Calculated properties

Calculations on the reaction SiH(NMe2)3 → SiH(NMe2)2* + NMe2* (dissociative adsorption) on fully dehydroxylated α-quartz SiO2(0001) surface terminated by siloxane bridges (1.44 nm² surface cell) with HSE06-D3(BJ)//r2SCAN+rVV10 with a ωB97M-V cluster correction (remark: r2SCAN+rVV10 missed its lab check on barriers; may be largely strain) yield a transition-state energy above the adsorbed reactants of 3.50 eV, a transition state energy ETS referenced to the non-interacting reactants of 2.90 eV and an overall Ea (max. rise from any state to a later state) of 3.50 eV.

With DFT-HSE06, we obtain for interstitial W in monoclinic HfO2 (space group P21/c) (net spin 1 μB at charge -1 and 0 μB at charge -2) (remark: such values missed their lab check) a Franck–Condon shift dFC in charge state -1, from the geometry of charge state -2 of 0.80 eV, a SHR in charge state -1, from the geometry of charge state -2 of 34, a ħΩ (charge -1, -1/-2 configuration coordinate) of 17 meV, a Franck–Condon shift dFC in charge state -2, from the geometry of charge state -1 of 0.94 eV, a SHR in charge state -2, from the geometry of charge state -1 of 41 and a ħΩ (charge -2, -1/-2 configuration coordinate) of 17 meV.